First-principles data

2H-BaCoO3, +2% biaxial strain in the (0001) plane, other dimensions held | PBE+rVV10L | net magnetic moment μ 0.20 μB/atom
Y2MoN2O2 (P-6m2, hexagonal), at 2.5 GPa | PBE | net magnetic moment μ 0.14 μB/atom